Calculated properties

GGA-PBE run on rock-salt GdN, (001) facet, 19.9 Å slab finished: largest spin moment on one atom = 6.806 μB
GGA-PBE run on MnO [R-3m, No. 166], neutral Mn-site vacancy (V(Mn)), 28-atom simulation cell finished: net spin moment of the cell = 3 μB, largest spin moment on one atom = 4.084 μB
MACE-MPA-0 (machine-learned potential) run on GaYO3 [R-3c] finished: energy of formation = -2.8 eV/atom
PBE+D3(BJ) run on InGaAl2N4 [P-42m], neutral In-on-Al antisite, 32-atom cell, from the pure elements (remark: doubtful: it includes the strain energy of another functional's geometry) finished: defect formation energy = 3.1 eV